Calculations on oxygen on Rh(111), after 100 L of O2 at 600 K with kinetic Monte Carlo on the mean of r2SCAN and BEEF-vdW yield an O coverage of 0.52 ML.

Calculations on oxygen on a monolayer of Mo on W(110), after 3 L of O2 at 350 K with kinetic Monte Carlo on r2SCAN (VASP) yield an O coverage of 0.09 ML.

Calculations on surface oxygen on a monolayer Rh film on Ir(111) after 35 × 10⁻⁶ Torr·s of O2 at 450 K with kinetic Monte Carlo on r2SCAN (our DFT code, runs: 64) yield an O coverage of 0.41 ML.

Calculations on O/Ti(0001) after exposure to 10 L of O2 at 450 K with kinetic Monte Carlo on the mean of r2SCAN and BEEF-vdW yield an O coverage of 0.49 ML.